First-principles data

crystal  case  method  result
(101) surface of α-cristobalite SiO<sub>2</sub> with 4.9 Q³ silanols per nm²  reaction Zr-O-H* + LaCp3 → Zr-O-La(C5H5)2* + CpH (next cycle's ligand exchange; following O-H* + ZrCl4 → O-ZrCl3* + HCl and then O-ZrCl3* + H2O → O-ZrCl2(OH)* + HCl and then O-ZrCl2(OH)* + H2O → O-ZrCl(OH)2* + HCl and then O-ZrCl(OH)2* + H2O → O-Zr(OH)3* + HCl; the grafted Zr is bonded to one O and one OH of the surface), 1.63 nm² cell  r2SCAN+rVV10  saddle-point distance R(H···C) of the bond formed in the reaction 1.35 Å; saddle-point distance R(La···O) of the bond formed in the reaction 2.41 Å; TS bond length of the scissile O-H bond 1.32 Å; La-C distance at the transition state (a bond that the reaction breaks, shortest of 5) 2.92 Å; La-C distance at the transition state (a bond that the reaction breaks, longest of 5) 3.03 Å; lower limit on ν<sub>i</sub> of the TS imaginary mode 1113 cm^-1
diamond (111) (H-terminated apart from the reacting site)  reaction H(g) + CH3* → CH4(g) (abstraction by a radical) at a surface C atom, a neighbouring C bears H, 0.88 nm² cell  r2SCAN+rVV10  R(H-C) in the transition-state geometry, new bond 1.50 Å; d(C–C) at the TS (bond cleaved) 1.92 Å; minimum possible magnitude of the imaginary frequency at the saddle point 1248 cm^-1